1. BiAsSe3 in P21/m: r2SCAN+rVV10 NN As–Se separation 2.41 Å, NN Bi–Se separation 2.80 Å
2. C3H9F5OSiTe in P21/c: r2SCAN+rVV10 NN H–C separation 1.09 Å, NN Si–O separation 1.72 Å, NN O–Te separation 1.84 Å, NN Te–F separation 1.85 Å
3. BaSrCe2O6 in P21/m: DFT (r2SCAN) NN Ce–O separation 2.24 Å, NN Sr–O separation 2.53 Å, NN Ba–O separation 2.66 Å
4. C13H11BrF3NO4 in P-1: r2SCAN+rVV10 NN C–Br separation 1.89 Å